First-principles data

Compound, System, Method, Remark, "ε(0/-1) − E_VBM, 4H-SiC [eV]"
O-vacancy defect near the SiO2–4H-SiC(11-20) interface, "2-coordinated site (all Si) in amorphous SiO2, 1.7 Å away from interface 2", r2SCAN, one site in one model; one charge is only metastable; the same calculation in HSE06 missed its lab check, 2.94